First-principles data

Calculations on InCu3O2 (Pmma) (at 16 GPa) with PBE+D3(BJ) yield an average DOS within approximately ±0.4 eV of the Fermi level of 0.187 states/eV per atom.
Calculations on orthorhombic BaSrZr2O6 (Amm2) (+3% biaxial strain in the (100) plane) with rigid-ion Morse (force field) (remark: doubtful) yield a total energy per atom referenced to zero strain of 31.41 meV per atom and a mean in-plane stress σ_∥ (positive = tensile) of 10.62 GPa.